Task: estimate the AM05 result for Ag5 Au3 V2 (Amm2) (remark: doubtful: it includes the strain energy of another functional's geometry).
Answer: alloy formation enthalpy from the I4/mmm parent compounds VAu4 and VAg4 21.39 meV per atom